First-principles data

Measurements on Al2O3 (phase not stated) find a bulk modulus of 252 GPa (300 K). bixbyite-type Al₂O₃ was studied in DFT (PBEsol), where its K_0 equals 222 GPa.
Within r2SCAN meta-GGA, Zn9Ge8Ta2O30 (R-3) is found to have an E_form of -1.92 eV atom⁻¹.
Within r2SCAN meta-GGA, a neutral N-site vacancy in ordered In₀.₅Al₀.₅N (Pna2₁) (in the nitrogen-rich limit) is found to have a defect formation enthalpy ΔH_f of 3.05 eV.
Experiment gives Bi2W2O9 (aurivillius-like) a band gap of 3.0 eV. Bi₂W₂O₉ (Pbcn) was studied in r2SCAN meta-GGA, where its calculated bandgap energy equals 2.82 eV.
PrNi₄Cd (F4̄3m) was studied in r2SCAN meta-GGA (remark: 4f moments left out), where its largest atomic magnetic moment equals 0.25 Bohr magnetons, its spontaneous magnetization equals 0.10 T, its magnitude of the spin polarization at the Fermi level equals 47 % and its energy change from FM to the most stable non-FM ordering equals 5 meV per magnetic atom.
Ba₆Sr₄La₂Cu₃O₆N₆ (Immm) was studied in DFT (PBEsol), where its calculated bandgap energy equals 0.00 eV.
CePrF6 (P321) was studied in HSE06 hybrid DFT (remark: 4f levels left out), where its calculated direct band gap equals 4.80 eV.
The (01-12) surface of Zr4CuAl7 (R-3m) was studied in r2SCAN meta-GGA, where its surface energy per unit area equals 1.79 J m⁻².